Simulation summary

Task: estimate the r2SCAN+rVV10 result for Cu2SnPS4F (space group P21).
Answer: E_form -0.69 eV per atom

Task: estimate the r2SCAN meta-GGA result for In2NbO3 (space group P21/c).
Answer: E_form -1.92 eV per atom

Q: What does DFT-LDA give for Sc3Co2Pd4Sn3 (space group I4/mmm)?
A: The E_form is -0.77 eV per atom.

Q: What does r2SCAN meta-GGA give for technetium(III) oxide (space group R-3c, rhombohedral)?
A: The E_form is -1.34 eV per atom.